Calculations on GaInZn3O6 (space group R3m, rhombohedral) (uniaxial strain ∥ [1-100]: +3.6%, transverse dimensions constant) with DFT-PBEsol yield a calculated min. direct gap of 0.880 eV.
With PET-OMat-S (machine-learned potential), we obtain for Cd2SbBr (space group P3m1, trigonal) (remark: without LO-TO splitting) a maximum zone-center phonon frequency (no LO-TO splitting) of 165 cm-1.
Calculations on 3R-tungsten diselenide (space group R3m, rhombohedral) with PBE+D3(BJ) yield a unit-cell parameter a of 3.282 Å, a cell parameter along the c axis of 19.12 Å, a density ρ of 9.547 g cm⁻³, a mean distance to the closest neighbouring atom of 2.534 Å, a min. Se–1NN distance of 2.533 Å and a distance from Se to its farthest first-shell neighbor of 2.535 Å. When WSe2 (hexagonal, P63/mmc) is measured, the density is 9.2 g/cm³ (298 K).
Calculations on a sheet of SnO with DFT-PBE yield a calculated VBM–CBM gap of 2.94 eV.
With DFT-PBEsol, we obtain for Rb2TiCl4Br2 (space group Imm2) (remark: doubtful) a mh* (harmonic average over directions) of 0.938 m₀.
Calculations on Mo3Ta (space group P4/mmm, tetragonal) with EAM (force field) yield a relative energy E_rel (reference: Fm-3m ordering) of 30.67 meV per atom.
With DFT-PBEsol, we obtain for L12 Ni3Pt a net spin moment of 0.61 μ_B/atom. Measurements on it find a saturation moment per atom of 0.415 μB (Cu3Au type, 0 K, ordered state).
With rSCAN, we obtain for defect chalcopyrite CdGa2Se4 (space group I-4) (-2% biaxial strain in the (001) plane) a mh* (harmonic average over directions) of 0.339 m₀.
Calculations on CuAgN (space group P-6m2, hexagonal) with DFT-PBEsol yield an average volume per atom of 13.2 Å³ per atom.
Calculations on ordered Sc0.4In0.4Al0.2N (space group C2/m, monoclinic) with DFT-r2SCAN yield an electron effective mass m* of 0.55 m₀.
Calculations on MoTiS4 (space group P-6m2, hexagonal) (+1.5% [1-100] uniaxial strain) with DFT (LDA) yield an average volume per atom of 17.4 Å³ per atom.
With PBEsol+D3, we obtain for PbSiGe6 (space group Amm2) (-1.6% uniaxial strain along [010]) an elastic strain energy of 1.897 meV per atom and a uniaxial normal stress (compression negative) of -1.640 GPa.
Calculations on Zn2Na (space group Fd-3m, cubic) (at p = 2.5 GPa) with DFT-PBEsol yield an average volume per atom of 17.1 Å³ per atom.
Calculations on Al3SbAs2 (space group P3m1, trigonal) with SevenNet-0 (machine-learned potential) yield an arithmetic mean of the Voigt and Reuss shear moduli of 24.20 GPa, a VRH-averaged elastic modulus E of 63.82 GPa, an elastic stiffness coefficient c11 of 93.51 GPa, an elastic stiffness coefficient c12 of 41.60 GPa, an elastic stiffness coefficient c13 of 38.64 GPa and an elastic stiffness coefficient c33 of 103.1 GPa.
With DFT-PBE, we obtain for ordered Ga0.5Al0.5N (space group P3m1, trigonal) (+1.5% equibiaxial strain in (0001), other strain components zero) a mean distance to the closest neighbouring atom of 1.940 Å, a min. Al–1NN distance of 1.921 Å and a distance from Al to its farthest first-shell neighbor of 1.944 Å.
With PBE+U, we obtain for CuSrOS (space group Pm, monoclinic) a DOS within ~0.2 eV of EF of 0.373 states/eV per atom.